Calculated properties

Within DFT (PBE), HfZrGe<sub>2</sub>O<sub>8</sub> (I-4) is found to have an a-axis lattice constant of 4.901 Å and a lattice parameter c of 10.64 Å.
Within DFT (PBEsol), GaAl<sub>5</sub>N<sub>6</sub> (P3m1) is found to have an a-axis lattice constant of 3.110 Å and a lattice parameter c of 15.23 Å.
Within DFT (PBEsol), lead zirconate titanate 50/50 (Cm) is found to have an a-axis lattice constant of 5.938 Å, a lattice parameter b of 5.771 Å and a lattice parameter c of 7.931 Å.
Zirconium incorporated on the hafnium sublattice (Zr<sub>Hf</sub>) in TiHfCN (P4/mmm) (12.5% Zr-doped, at a (001) biaxial strain of +0.5% (ordered structure's axes)) was studied in DFT (PBE), where its a-axis lattice constant equals 3.153 Å, its lattice parameter c equals 4.499 Å, its mean distance between the dopant and its 6 nearest neighbours equals 2.253 Å and its volume change per atom equals 0.117 %.
Al substituting for Sn in CdSnO3 (R32) (1 in 6) was studied in DFT (PBE), where its a-axis lattice constant equals 5.578 Å, its lattice parameter c equals 14.44 Å, its mean distance between the dopant and its 6 nearest neighbours equals 1.980 Å and its volume change per atom equals -2.693 %.
Gold incorporated on the platinum sublattice (Au<sub>Pt</sub>) in Mo<sub>6</sub>PtAl (Pm-3) (1-in-4 replacement) was studied in r2SCAN meta-GGA, where its a-axis lattice constant equals 4.978 Å, its mean distance between the dopant and its 12 nearest neighbours equals 2.809 Å and its volume change per atom equals 0.323 %.
In experiments on Pd (Fm-3m), a = 3.89 Å (fcc, 298 K) and the density is 12.02 g/cm³ (at STP). Within DFT (PBE), palladium is found to have an a-axis lattice constant of 3.946 Å, a crystal density of 11.50 g/cm³, a nearest-neighbor distance averaged over all atoms of 2.790 Å and a smallest interatomic separation of 2.790 Å.
Within DFT (PBE), CdHgSeTe (R3m) is found to have an a-axis lattice constant of 4.552 Å and a lattice parameter c of 22.29 Å.